PW6B95-D3(BJ)//ωB97X-D3(BJ) run on oxidative addition reaction IrCl3 + SiH2Cl2 → IrH(SiHCl2)Cl3 in the gas phase (remark: the same calculation in ωB97M-V missed its lab check on activation energies; strong spin-orbit coupling is left out) finished: enthalpy of the activated complex at 298 K relative to the separated-reactant asymptote (triplet route, elementary step 1 of 2) = -35.7 kJ mol⁻¹
PBE0-D3(BJ)//ωB97X-D3(BJ) run on the gas-phase protolysis MoCp2Cl2 + N2H4 → Mo(NH2NH)Cp2Cl + HCl (remark: the same calculation in ωB97M-V missed its lab check on activation energies) finished: relative enthalpy ΔH of the singlet TS in step 1 of 2 at 298 K (separated reactants as zero) = 95.2 kJ mol⁻¹
PW6B95-D3(BJ)//ωB97X-D3(BJ) run on gas-phase ligand exchange Rh(C2H4)2(acac) + AlCl3 → Rh(C2H4)2Cl + Al(acac)Cl2, acac: acetylacetonate (remark: not checked against measurements) finished: relative enthalpy ΔH of the singlet TS in step 1 of 2 at 298 K (separated reactants as zero) = -35.9 kJ mol⁻¹
ωB97M-V//ωB97X-D3(BJ) run on gas-phase protolysis MoCp2Cl2 + HI → MoCpCl2I + CpH (remark: this method missed its lab check on activation energies) finished: relative enthalpy ΔH of the singlet TS in step 1 of 2 at 298 K (separated reactants as zero) = 105.3 kJ mol⁻¹
PBE0-D3(BJ)//ωB97X-D3(BJ) run on gas-phase reaction CoCp(CO)2 + SiF(OSiH3)3 → CoF(CO)2 + Si(OSiH3)3(cyclo[CHCHCHCHCH]), second reactant: a molecular model of a fluoride; surface modeled: silica (remark: not checked against measurements; another of the model's groups binds in the highest saddle, which may lie too low) finished: relative enthalpy ΔH of the singlet TS in step 1 of 2 at 298 K (separated reactants as zero) = 201.7 kJ mol⁻¹
r2SCAN-D4//ωB97X-D3(BJ) run on the gas-phase ligand exchange Rh(Me-amd)(CO)2 + AlCl3 → RhCl(CO)2 + Al(Me-amd)Cl2, Me-amd: N,N'-dimethylacetamidinate (remark: not checked against measurements) finished: relative enthalpy ΔH of the singlet TS in step 1 of 2 at 298 K (separated reactants as zero) = -140.5 kJ mol⁻¹
PW6B95-D3(BJ)//ωB97X-D3(BJ) run on oxidative addition reaction W(CO)5 + HBr → WHBr(CO)5 in the gas phase (remark: the same calculation in ωB97M-V missed its lab check on activation energies; part of the path wasn't followed, so the barrier may be higher) finished: relative enthalpy ΔH of the singlet TS in step 2 of 2 at 298 K (separated reactants as zero) = -53.3 kJ mol⁻¹
r2SCAN-D4//ωB97X-D3(BJ) run on gas-phase ligand exchange Co(acac)2 + AlH(CH3)2 → CoH(acac) + Al(acac)(CH3)2, acac: acetylacetonate (remark: not checked against measurements) finished: quartet-path TS enthalpy at 298 K, elementary step 2 of 2, from separated reactants = -107.5 kJ mol⁻¹
PBE0-D3(BJ)//ωB97X-D3(BJ) run on the gas-phase ligand exchange Ti(N(CH3)2)2Cl2 + SiH2Cl2 → Ti(N(CH3)2)Cl3 + SiH2ClN(CH3)2 (remark: not checked against measurements; a lower saddle may exist) finished: relative enthalpy ΔH of the singlet TS in step 2 of 2 at 298 K (separated reactants as zero) = 11.3 kJ mol⁻¹
ωB97M-V//ωB97X-D3(BJ) run on gas-phase ligand-exchange reaction HfF4 + BCl3 → HfClF3 + BCl2F (remark: not checked against measurements) finished: relative enthalpy ΔH of the singlet TS in step 2 of 2 at 298 K (separated reactants as zero) = -45.0 kJ mol⁻¹
r2SCAN-D4//ωB97X-D3(BJ) run on gas-phase reaction of Pt(CH3)2(COD) and Al(CH3)2Cl yielding Pt(CH3)(COD)Cl and Al(CH3)3, cod: 1,5-cyclooctadiene (remark: not checked against measurements; the saddle lies below the separated products; part of the path wasn't followed, so the barrier may be higher) finished: enthalpy of the singlet transition state relative to the separated reactants at 298 K = 1.7 kJ mol⁻¹
PW6B95-D3(BJ)//ωB97X-D3(BJ) run on gas-phase ligand-exchange reaction HfI4 + TiCl4 → HfClI3 + TiCl3I (remark: not checked against measurements; a lower saddle may exist) finished: relative enthalpy ΔH of the singlet TS in step 1 of 2 at 298 K (separated reactants as zero) = -20.7 kJ mol⁻¹
ωB97M-V//ωB97X-D3(BJ) run on the gas-phase ligand exchange Ru(CH3)2Cl2 + Al(CH3)3 → Ru(CH3)3Cl + Al(CH3)2Cl (remark: not checked against measurements) finished: enthalpy of the activated complex at 298 K relative to the separated-reactant asymptote (triplet route, elementary step 2 of 2) = -92.3 kJ mol⁻¹
r2SCAN-D4//ωB97X-D3(BJ) run on the gas-phase protolysis Ta(OH)3Br2 + H2O → Ta(OH)4Br + HBr (remark: the same calculation in ωB97M-V missed its lab check on activation energies) finished: relative enthalpy ΔH of the singlet TS in step 1 of 2 at 298 K (separated reactants as zero) = -18.5 kJ mol⁻¹
PBE0-D3(BJ)//ωB97X-D3(BJ) run on gas-phase ligand-exchange reaction PtF6 + In(CH3)3 → Pt(CH3)F5 + In(CH3)2F (remark: not checked against measurements; one step's saddle wasn't found in DFT; strong spin-orbit coupling is left out) finished: enthalpy of the activated complex at 298 K relative to the separated-reactant asymptote (triplet route, elementary step 2 of 2) = -302.8 kJ mol⁻¹
PW6B95-D3(BJ)//ωB97X-D3(BJ) run on gas-phase protolysis Pt(CH3)2CpI + HI → Pt(CH3)CpI2 + CH4 (remark: the same calculation in ωB97M-V missed its lab check on activation energies) finished: relative enthalpy ΔH of the singlet TS in step 1 of 2 at 298 K (separated reactants as zero) = 103.0 kJ mol⁻¹
PW6B95-D3(BJ)//ωB97X-D3(BJ) run on the gas-phase oxidative addition Ru(acac)2(CO) + N2H4 → Ru(acac)2(NH2)2(CO), acac: acetylacetonate (remark: the same calculation in ωB97M-V missed its lab check on activation energies; spin-contaminated) finished: relative enthalpy ΔH of the singlet TS in step 2 of 2 at 298 K (separated reactants as zero) = 114.0 kJ mol⁻¹
PBE0-D3(BJ)//ωB97X-D3(BJ) run on gas-phase reaction IrF5I + HI → IrF4I2 + HF (remark: the same calculation in ωB97M-V missed its lab check on activation energies; strong spin-orbit coupling is left out) finished: quartet-path TS enthalpy at 298 K, elementary step 2 of 2, from separated reactants = -53.6 kJ mol⁻¹
PBE0-D3(BJ)//ωB97X-D3(BJ) run on the gas-phase addition MoO2(acac)2 + NH3 → Mo(NH2O)(acac)2(OH), acac: acetylacetonate (remark: not checked against measurements; DFT didn't confirm the whole path; part of the path wasn't followed, so the barrier may be higher) finished: relative enthalpy ΔH of the singlet TS in step 1 of 2 at 298 K (separated reactants as zero) = 235.8 kJ mol⁻¹
r2SCAN-D4//ωB97X-D3(BJ) run on gas-phase ligand-exchange reaction WO2(C2H5)Cl + Zn(C2H5)2 → WO2(C2H5)2 + Zn(C2H5)Cl (remark: not checked against measurements; DFT didn't confirm the whole path; the saddle lies below the separated products; part of the path wasn't followed, so the barrier may be higher) finished: enthalpy of the singlet transition state relative to the separated reactants at 298 K = -44.9 kJ mol⁻¹
r2SCAN-D4//ωB97X-D3(BJ) run on HfI4 + (CH3)2NNH2 → Hf(CH3N(CH3)NH)I3 + HI (protonolysis, gas phase) (remark: the same calculation in ωB97M-V missed its lab check on activation energies) finished: relative enthalpy ΔH of the singlet TS in step 2 of 2 at 298 K (separated reactants as zero) = -19.4 kJ mol⁻¹
r2SCAN-D4//ωB97X-D3(BJ) run on gas-phase ligand exchange Ir(acac)(cod) + AlCl3 → Ir(cod)Cl + Al(acac)Cl2, acac: acetylacetonate, cod: 1,5-cyclooctadiene (remark: not checked against measurements; a lower saddle may exist) finished: relative enthalpy ΔH of the singlet TS in step 2 of 2 at 298 K (separated reactants as zero) = -129.9 kJ mol⁻¹
r2SCAN-D4//ωB97X-D3(BJ) run on gas-phase reaction RuHF4 + H2 → RuH2F3 + HF (remark: the same calculation in ωB97M-V missed its lab check on activation energies; a lower saddle may exist; one step's saddle wasn't found in DFT) finished: quartet-path TS enthalpy at 298 K, elementary step 1 of 2, from separated reactants = 143.5 kJ mol⁻¹
PBE0-D3(BJ)//ωB97X-D3(BJ) run on the gas-phase ligand exchange Mo(N(CH3)2)4 + AlH3 → MoH(N(CH3)2)3 + AlH2(N(CH3)2) (remark: not checked against measurements) finished: relative enthalpy ΔH of the singlet TS in step 1 of 2 at 298 K (separated reactants as zero) = -17.8 kJ mol⁻¹
r2SCAN-D4//ωB97X-D3(BJ) run on gas-phase ligand-exchange reaction Ti(CH3)Cl3 + Zn(C2H5)2 → Ti(C2H5)(CH3)Cl2 + Zn(C2H5)Cl (remark: not checked against measurements; the saddle lies below the separated products; part of the path wasn't followed, so the barrier may be higher) finished: enthalpy of the singlet transition state relative to the separated reactants at 298 K = -0.8 kJ mol⁻¹
PBE0-D3(BJ)//ωB97X-D3(BJ) run on the gas-phase ligand exchange Ta((CH3)3CN)(N(CH3)2)3 + SiH2Cl2 → Ta((CH3)3CN)(N(CH3)2)2Cl + SiH2ClN(CH3)2 (remark: not checked against measurements) finished: relative enthalpy ΔH of the singlet TS in step 1 of 2 at 298 K (separated reactants as zero) = -20.1 kJ mol⁻¹
ωB97M-V//ωB97X-D3(BJ) run on the gas-phase ligand exchange Cu(hfac)(cod) + BH3 → CuH(cod) + BH2OC(CF3)(CHC(CF3)(O)), cod: 1,5-cyclooctadiene, hfac: hexafluoroacetylacetonate (remark: not checked against measurements) finished: relative enthalpy ΔH of the singlet TS in step 2 of 2 at 298 K (separated reactants as zero) = 71.5 kJ mol⁻¹
r2SCAN-D4//ωB97X-D3(BJ) run on gas-phase ligand-exchange reaction TaF5 + BBr3 → TaBrF4 + BBr2F (remark: not checked against measurements; part of the path wasn't followed, so the barrier may be higher) finished: enthalpy of the singlet transition state relative to the separated reactants at 298 K = -7.0 kJ mol⁻¹
PW6B95-D3(BJ)//ωB97X-D3(BJ) run on the gas-phase silylation Ta(N(CH3)2)5 + SiH2Cl2 → Ta(N(CH3)2)4(SiHCl2) + HN(CH3)2 (remark: not checked against measurements) finished: relative enthalpy ΔH of the singlet TS in step 2 of 2 at 298 K (separated reactants as zero) = 64.2 kJ mol⁻¹
PBE0-D3(BJ)//ωB97X-D3(BJ) run on gas-phase reaction Ta(OH)2I3 + H2O → Ta(OH)3I2 + HI (remark: the same calculation in ωB97M-V missed its lab check on activation energies) finished: relative enthalpy ΔH of the singlet TS in step 1 of 2 at 298 K (separated reactants as zero) = -13.6 kJ mol⁻¹
PBE0-D3(BJ)//ωB97X-D3(BJ) run on gas-phase ligand-exchange reaction PtF6 + SiH2I2 → PtF5I + SiH2FI (remark: not checked against measurements; DFT didn't confirm the whole path; strong spin-orbit coupling is left out) finished: enthalpy of the activated complex at 298 K relative to the separated-reactant asymptote (triplet route, elementary step 2 of 2) = -167.0 kJ mol⁻¹
PW6B95-D3(BJ)//ωB97X-D3(BJ) run on vapor-phase exchange reaction [Ni(acac)2] + SiCl4 → [Ni(acac)Cl] + SiCl3OC(CH3)(CHC(CH3)(O)), acac: acetylacetonate (remark: not checked against measurements; a ground state's spin is unsure) finished: enthalpy of the activated complex at 298 K relative to the separated-reactant asymptote (triplet route, elementary step 1 of 2) = 4.9 kJ mol⁻¹